At the r²SCAN+D3(BJ) level, Pb incorporated on the Sb sublattice (site 4 of 4) in Sb4Te3 (C2/m) (1 in 24) shows a substitution energy of -0.6 eV.
According to PET-OMat-S (machine-learned potential), vanadium incorporated on the Ti sublattice in TiMo3Si2C6 (P3m1) (1 in 4) has a substitution energy of 0.4 eV.
At the DFT (LDA) level, Mo substituting for Hf in HfTe (P4/nmm) (1 in 16) (remark: doubtful: it includes the strain energy of another functional's geometry) shows a substitution energy of 2.1 eV.
According to DFT-PBEsol, Ge substituting for Si (site 1 of 4) in TiSi4TaC6 (P3m1) (1 in 16) has a substitution energy of 1.2 eV.
At the mBEEF level, Cl incorporated on the O sublattice (site 3 of 3) in Ru2O5 (C2/c) (1 in 20) (remark: doubtful: it includes the strain energy of another functional's geometry) shows a substitution energy of 2.5 eV.
At the DFT-HSE06 level, Si incorporated on the Ge sublattice in Bi2Ge3O9 (P6_3/m) (1 in 6) (remark: doubtful: it includes the strain energy of another functional's geometry) shows a substitution energy of -3.6 eV.
At the DFT-PBEsol level, Hg incorporated on the In sublattice (site 1 of 3) in In3GaAl3P7 (R3m) (1 in 9) (remark: doubtful: it relaxed to a cell whose proportions differ from the given one's by over 8%) shows a substitution energy of 1.2 eV.
According to DFT-r2SCAN, Gd incorporated on the In sublattice in indium(II) telluride-II (1 in 16) (remark: doubtful) has a substitution energy of -2.4 eV.
At the DFT-HSE06 level, Sc incorporated on the Ni sublattice in nickel tantalate (P4_2/mnm) (1 in 4) (remark: doubtful: it includes the strain energy of another functional's geometry) shows a substitution energy of -3.9 eV.
At the optB88-vdW level, Bi incorporated on the W sublattice in tungsten hemiboride (I4/mcm) (1 in 16) (remark: doubtful: it includes the strain energy of another functional's geometry) shows a substitution energy of 6.1 eV.
According to MS-B86bl, Cd incorporated on the Hg sublattice (site 2 of 3) in Hg3Zn2Se5 (Cm) (1 in 9) (remark: doubtful: it includes the strain energy of another functional's geometry) has a substitution energy of -0.7 eV.
According to DFT-PBEsol, Sc incorporated on the Sr sublattice in SrCaZn2Sn2 (P3m1) (1 in 4) has a substitution energy of 0.7 eV.
According to r²SCAN+D3(BJ)+SOC, Ba incorporated on the Sr sublattice (14-fold site) in Sr10Si10O (C2/m) (1 in 20) (remark: doubtful: it includes the strain energy of another functional's geometry) has a substitution energy of 0.8 eV.
At the SevenNet-0 (machine-learned potential) level, I incorporated on the Se sublattice (5-fold site) in barium triselenide (Cmcm) (1 in 24) shows a substitution energy of -0.6 eV.
According to DFT-PBEsol, Ca incorporated on the Mg sublattice in Mg2In9Sn (P4/mmm) (1 in 4) has a substitution energy of -1.1 eV.
According to DFT-r2SCAN, Na incorporated on the Ta sublattice in M-gadolinium orthotantalate (1 in 4) (remark: doubtful: the cell isn't fully relaxed) has a substitution energy of 13.0 eV.